Simulation summary

Within a mean-field microkinetic model on optB88-vdW//rev-vdW-DF2 (worse than guessing on published processes), thermal ALD of CoSi2 on Si-terminated CoSi2(111) using CoH(PF3)4, Si2Cl6 and H2 in sequence (doses: 10 Pa for 2 s then 100 Pa for 10 s then 100 Pa for 10 s, with 5 s purges) (remark: this model missed its lab check; growth from the precursor alone may be false; unlimited, CVD-like growth from an endless supply of gas, off the film's composition) is found to have a net Co growth per cycle (300 °C) of 0.37 atoms/nm² and a net Si growth per cycle (300 °C) of 0.37 atoms/nm².
Within a mean-field microkinetic model on optB88-vdW//rev-vdW-DF2 (worse than guessing on published processes), thermal ALD of Co on Co(0001) using Co(CH2CHCH2)(CO)3 and (CH3)2NNH2 (doses: 10 Pa for 2 s then 100 Pa for 10 s, with 5 s purges) (remark: this model missed its lab check; the model has no sink for the precursor's carbon, so any that stays limits growth; saturation is unsure, as dense layers rebuild the surface; no growth of Co, with solid C favoured; that may be false, as this functional puts deposition too far uphill) is found to have a net Co growth per cycle (100 °C) of 0.00 atoms/nm², a net Co growth per cycle (200 °C) of 0.00 atoms/nm², a net Co growth per cycle (300 °C) of 0.00 atoms/nm² and a net Co growth per cycle (400 °C) of 0.00 atoms/nm².